Computed values

Formula; Case; Functional; Remark; Segregation energy from a substitutional site in bulk RuAl (negative if bound) [eV]
substitutional P on the Ru site at the Σ3 (112)[1-10] symmetric tilt grain boundary of CsCl-type RuAl; substituting on the most open Ru site, one solute atom per 0.87 nm²; DFT-r2SCAN; "not checked against measurements; the host has moments that may be an artifact"; -0.30